Simulation summary

r²SCAN run on trigonal K2Pb2AsSb (P3m1), (11-20)-oriented surface, 6.6 Å thick film finished: electron affinity = 2.96 eV
vdW-DF-C09 run on monoclinic aluminum telluride Al2Te5 (C2/m), sheet, 2-layer finished: electron affinity = 3.59 eV
HSE run on perovskite SmRhO3, (100)-oriented surface, 5.7 Å thick film finished: electron affinity = 3.61 eV
LDA run on monoclinic CuAsF5 (C2/c), sheet, 2-layer (remark: not the ground state; doubtful: the k-points may have missed a band edge, or a crossing of bands) finished: electron affinity = 7.67 eV
r²SCAN run on tetragonal K2CdGeSe4 (I-42m), (001)-oriented surface, 6.8 Å thick film finished: electron affinity = 5.42 eV
r²SCAN run on trigonal rubidium lithium ruthenium fluoride RbLiRuF6 (P312), (11-20)-oriented surface, 5.3 Å thick film (remark: doubtful: the run may have ended in a false, metastable or unconverged electronic or spin state) finished: electron affinity = 5.26 eV
r²SCAN run on SnSSe, As substituting for S in a sheet, 1 in 12 finished: electron affinity = 6.04 eV
r²SCAN run on rhombohedral InAl3P2As2 (R3m), (11-20)-oriented surface, 10.0 Å thick film finished: electron affinity = 4.35 eV
GGA-PBEsol run on M-fergusonite LuNbO4, (010)-oriented surface, 5.4 Å thick film finished: electron affinity = 3.25 eV
rVV10 run on monoclinic zirconium molybdenum selenide ZrMoSe4 (Cm), sheet, 2-layer (remark: doubtful) finished: electron affinity = 5.68 eV
HSE run on SrBiO3, (11-20) film, about 12 Å thick (on the ordered crystal's own axes), with S for the outermost O finished: electron affinity = 4.98 eV
SG4 run on trigonal calcium magnesium arsenide CaMg5As4 (P-3m1), (11-20)-oriented surface, 6.4 Å thick film finished: electron affinity = 3.83 eV
PBEsol+D3(BJ) run on tetragonal sodium silver indium telluride NaAgIn2Te4 (I-42m), (100)-oriented surface, 12.8 Å thick film finished: electron affinity = 4.21 eV
PBEsol+D3 run on orthorhombic cesium mercury gallium telluride CsHg2GaTe4 (I222), (001)-oriented surface, 4.7 Å thick film finished: electron affinity = 3.13 eV
LDA run on rutile MgF2 (P42/mnm), (100) surface, 13.9 Å film finished: electron affinity = 3.00 eV
r²SCAN run on Ta2MoS5Se, neutral Ta vacancy in a sheet, 36-atom cell (remark: doubtful) finished: electron affinity = 5.79 eV
rev-vdW-DF2 run on Sr2AsI, (11-20) film, around 9 Å in thickness, indices relative to the ordered structure's axes finished: electron affinity = 2.65 eV
r2SCAN+D3(BJ) run on AlSb (P42/mnm), (110) surface, 13.3 Å film finished: electron affinity = 4.23 eV; vs measured: AlSb (F-43m): electron affinity 3.65 eV (single crystal, (110) face, photoelectric threshold minus gap)
r²SCAN run on cesium potassium iodide Cs2KI3, (11-20) film, around 10 Å thick, {110} surface in the parent cubic setting, substitutional Tl on the outermost Cs sites finished: electron affinity = 2.28 eV
HSE run on monoclinic Ba2CdB2O6 (C2/m), (100)-oriented surface, 12.7 Å thick film finished: electron affinity = 0.95 eV
HSEsol run on rhombohedral bismuth selenide Bi2Se3 (R-3c), (0001)-oriented surface, 13.0 Å thick film finished: electron affinity = 3.85 eV
GGA-PBEsol run on tetragonal barium magnesium bismuth fluoride BaMgBiF (P4/nmm), (100)-oriented surface, 9.3 Å thick film finished: electron affinity = 2.43 eV
WC run on orthorhombic AgInS2, (100)-oriented surface, 14.0 Å thick film finished: electron affinity = 4.93 eV
HSE run on orthorhombic tin germanide SnGe3 (Cmcm), (001)-oriented surface, 6.3 Å slab, dangling bonds saturated with H finished: electron affinity = 3.20 eV
LDA run on orthorhombic CsBF4 (Pnma), (001)-oriented surface, 11.5 Å thick film finished: electron affinity = 1.43 eV
HSE run on HfAuN (R-3m), (10-11) surface, 12.1 Å film (remark: doubtful: the cells may differ in a second way, such as a distortion that only some of them made, so their differences needn't come from the stated change) finished: electron affinity = 4.20 eV
LDA run on orthorhombic lead tin telluride Pb4SnTe5 (Immm), (100)-oriented surface, 9.1 Å thick film finished: electron affinity = 3.98 eV
r2SCAN+D4 run on monoclinic BiIn2SbTe6 (Pm), sheet, 2-layer (remark: doubtful) finished: electron affinity = 4.62 eV
TASK run on RbSiH3 (P21/m), (100) surface, 13.8 Å film finished: electron affinity = 1.18 eV
HSE run on rhombohedral zinc selenide ZnSe (R3m), (11-20)-oriented surface, 6.0 Å thick film finished: electron affinity = 3.22 eV; vs measured: ZnSe (cubic, F-43m): electron affinity 4.09 eV
HSE run on orthorhombic magnesium mercury telluride MgHg2Te3 (Cmc2_1), (100)-oriented surface, 20.6 Å thick film finished: electron affinity = 4.20 eV
HSE run on orthorhombic barium calcium zinc arsenide BaCaZnAs2 (Cmc2_1), (010)-oriented surface, 8.5 Å thick film finished: electron affinity = 1.47 eV